First-principles data

crystal	symmetry	method	result
Pb₂SrSb₂	R3̄m	r2SCAN+rVV10	volume 34.5 Å³/atom
FeGeF₄	C2/c	r2SCAN+U+rVV10	electron mass (at 13° from c) 0.68 m_e; electron mass (along b) 1.3 m_e; electron mass (at 13° from the normal to the bc plane) 1.3 m_e